First-principles data

| Formula | Space group | observed | Method | Result |
|---|---|---|---|---|
| calcite-type ScBO₃ | - | density 3.45 g/cm³ (calcite type) | r²SCAN | density ρ 3.44 g/cm3; energy relative to competing phases -18 meV atom⁻¹; cohesive energy of the solid 7.02 eV atom⁻¹ |
| tetragonal CdMgSi₂P₄ | I-4 | - | r2SCAN+rVV10 | density ρ 3.15 g/cm3; energy relative to competing phases -2 meV atom⁻¹; cohesive energy of the solid 3.77 eV atom⁻¹ |
| orthorhombic CdErCsTe₃ | Cmcm | density 6.016 g/cm³ (orthorhombic, X-ray density) | HSEsol | density ρ 6.08 g/cm3; energy relative to competing phases -13 meV atom⁻¹ |
| triclinic Cu₃Li₂ | P-1 | - | r2SCAN+rVV10 | density ρ 5.22 g/cm3; energy relative to competing phases 15 meV atom⁻¹; cohesive energy of the solid 3.12 eV atom⁻¹; DOS(EF) 0.30 per eV per atom |
| cubic Mo₇Nb | Fm-3m | - | r²SCAN | density ρ 9.82 g/cm3; energy relative to competing phases 536 meV atom⁻¹; cohesive energy of the solid 5.24 eV atom⁻¹; DOS(EF) 1.34 per eV per atom |
| orthorhombic La₅Si₂Bi₂ | Cmce | - | r2SCAN+rVV10 | density ρ 6.97 g/cm3; energy relative to competing phases 16 meV atom⁻¹; cohesive energy of the solid 4.96 eV atom⁻¹; DOS(EF) 0.69 per eV per atom |
| monoclinic Ti₄HfN | C2/c | - | PBEsol | density ρ 6.91 g/cm3; energy relative to competing phases 45 meV atom⁻¹; DOS(EF) 0.75 per eV per atom |
| alpha-Ta5Si3 | I4/mcm | density 13.06 g/cm³ (X-ray) | r2SCAN+rVV10 | density ρ 13.09 g/cm3; energy relative to competing phases 52 meV atom⁻¹; cohesive energy of the solid 7.65 eV atom⁻¹; DOS(EF) 0.42 per eV per atom |
| tetragonal Sn₃PtSr | I4mm | - | r²SCAN | density ρ 8.07 g/cm3; energy relative to competing phases -3 meV atom⁻¹; cohesive energy of the solid 4.10 eV atom⁻¹; DOS(EF) 0.33 per eV per atom |
| monoclinic LaCa₂SbO₆ | P2₁/c | - | r²SCAN | density ρ 5.18 g/cm3; energy relative to competing phases 64 meV atom⁻¹; cohesive energy of the solid 5.62 eV atom⁻¹ |
| Ti5O | C2/c | - | r²SCAN | density ρ 4.75 g/cm3; energy relative to competing phases 12 meV atom⁻¹; cohesive energy of the solid 5.39 eV atom⁻¹; DOS(EF) 0.64 per eV per atom |
| cubic ordered Mg₀.₇₅Hg₀.₂₅Se | P-43m | - | r2SCAN+rVV10 | density ρ 4.58 g/cm3; energy relative to competing phases 31 meV atom⁻¹; cohesive energy of the solid 3.26 eV atom⁻¹ |
| trigonal La₆N₅ | P-3m1 | - | r2SCAN+rVV10 | density ρ 6.62 g/cm3; cohesive energy of the solid 5.95 eV atom⁻¹; DOS(EF) 0.384 per eV per atom |
| orthorhombic Nb₃GeC | Cmcm | - | r²SCAN | density ρ 8.17 g/cm3; energy relative to competing phases -16 meV atom⁻¹; cohesive energy of the solid 6.79 eV atom⁻¹; DOS(EF) 0.45 per eV per atom |
| triclinic W₃ZnK₄O₁₂ | P-1 | - | r²SCAN | density ρ 4.53 g/cm3; energy relative to competing phases 7 meV atom⁻¹; cohesive energy of the solid 5.45 eV atom⁻¹ |
| tetragonal PbCaTe₂ | P4/mmm | - | r²SCAN | density ρ 6.16 g/cm3; energy relative to competing phases 7 meV atom⁻¹; cohesive energy of the solid 3.57 eV atom⁻¹ |